Simulation summary

r2SCAN gives Al5 Os1 Re3 W1 (P4mm, tetragonal) a density of 12.47 g/cm³, an energy above competing phases of 36 meV/atom, a cohesive energy of 6.04 eV/atom and a states at Fermi level of 0.28 per eV per atom.

PBE predicts that B7 H3 O9 (R3, rhombohedral) has a density of 0.72 g/cm³, an energy above competing phases of 20 meV/atom and a cohesive energy of 6.00 eV/atom.

r2SCAN gives Cs2TlSrBr5 (P21) a density of 4.05 g/cm³, an energy above competing phases of 47 meV/atom and a cohesive energy of 3.22 eV/atom.

r²SCAN+D4 gives Br1 N1 O3 (P2<sub>1</sub>2<sub>1</sub>2<sub>1</sub>, orthorhombic) a density of 3.01 g/cm³ and an energy above competing phases of 38 meV/atom.

r2SCAN predicts that MnVF6 (P21/c) has a density of 3.44 g/cm³, an energy above competing phases of -17 meV/atom and a cohesive energy of 4.73 eV/atom.

PBE predicts that C1 Si1 (R3m, rhombohedral) has a density of 3.13 g/cm³, an energy above competing phases of 72 meV/atom and a cohesive energy of 6.34 eV/atom. When C1 Si1 (phase not stated) is measured, the density is 3.2 g/cm³ (fiber) and the cohesive energy is 6.34 eV per atom.

r²SCAN+rVV10 gives RbOH·2H<sub>2</sub>O (Pmc2<sub>1</sub>, orthorhombic) a density of 2.46 g/cm³, an energy above competing phases of 21 meV/atom and a cohesive energy of 3.58 eV/atom.

r²SCAN+D4 gives Ti3VS4 (P-3m1) a density of 4.47 g/cm³, an energy above competing phases of 77 meV/atom and a states at Fermi level of 0.54 per eV per atom.

r²SCAN+rVV10 predicts that B2 Be11 C4 Si1 (P-4m2, tetragonal) has a density of 2.48 g/cm³, an energy above competing phases of 47 meV/atom and a cohesive energy of 5.23 eV/atom.

r²SCAN+rVV10 gives Br2 Ca3 Fe2 O5 (I4/mmm, tetragonal) a density of 4.22 g/cm³, an energy above competing phases of 1 meV/atom and a cohesive energy of 5.23 eV/atom.

r2SCAN gives B2 Cr2 Ir1 (Pnnm, orthorhombic) a density of 10.36 g/cm³, an energy above competing phases of 18 meV/atom, a cohesive energy of 5.65 eV/atom and a states at Fermi level of 0.42 per eV per atom.

r²SCAN+U predicts that Fe1 K1 O4 P1 (P-1, triclinic) has a density of 3.19 g/cm³.

PBE predicts that CuBe3 (P3m1) has a density of 4.27 g/cm³, an energy above competing phases of 39 meV/atom, a cohesive energy of 3.75 eV/atom and a states at Fermi level of 0.22 per eV per atom.

PBE gives Ba2 Be1 P2 (Ibam, orthorhombic) a density of 4.27 g/cm³, an energy above competing phases of -22 meV/atom and a cohesive energy of 3.80 eV/atom.

PBE gives Rh1 Te1 Tm1 (F-43m, cubic) a density of 9.78 g/cm³, an energy above competing phases of -70 meV/atom and a states at Fermi level of 0.01 per eV per atom.

r2SCAN predicts that Ag1 Pd2 Se4 Sn1 (P-3m1, trigonal) has a density of 7.48 g/cm³, an energy above competing phases of 141 meV/atom, a cohesive energy of 3.28 eV/atom and a states at Fermi level of 0.63 per eV per atom.

optB86b-vdW predicts that Cl1 H1 O3 Si2 (R3m, rhombohedral) has a density of 1.95 g/cm³ and an energy above competing phases of 45 meV/atom.

r2SCAN gives B2 Co3 Pa1 (P6/mmm, hexagonal) a density of 11.02 g/cm³, a cohesive energy of 5.92 eV/atom and a states at Fermi level of 0.402 per eV per atom.

PBE predicts that Ce1 Cs2 I6 (P4/mnc, tetragonal) has a density of 4.20 g/cm³ and a cohesive energy of 2.92 eV/atom.

r²SCAN+rVV10 gives Rb1 Sb1 Te2 (R-3m, rhombohedral) a density of 5.21 g/cm³, an energy above competing phases of -4 meV/atom and a cohesive energy of 2.76 eV/atom.

r2SCAN gives Sr2Ir2SnC (Immm) a density of 8.20 g/cm³, a cohesive energy of 5.35 eV/atom and a states at Fermi level of 0.17 per eV per atom.

optB86b-vdW gives Li4PdSe2S (C2/m) a density of 3.85 g/cm³.

r2SCAN predicts that Hf2 N2 S1 (P-3m1, trigonal) has a density of 9.73 g/cm³, an energy above competing phases of 15 meV/atom and a cohesive energy of 7.03 eV/atom.

PBE gives CeMgAg2 (Fm-3m) a density of 6.87 g/cm³, an energy above competing phases of 12 meV/atom, a cohesive energy of 2.92 eV/atom and a states at Fermi level of 2.22 per eV per atom.